Calculated properties

Calculations on PbC2O4 (lead(II) oxalate) in C2/c (+0.8% isotropic strain within the (010) plane) with r²SCAN+rVV10 (remark: doubtful) yield a directionally averaged hole effective mass (harmonic mean) of 1.691 mₑ.
With PBEsol, we obtain for YLiCs2I6 in Fm-3m ([110] axis strained uniaxially by +1%) (remark: doubtful) a directionally averaged hole effective mass (harmonic mean) of 0.836 mₑ.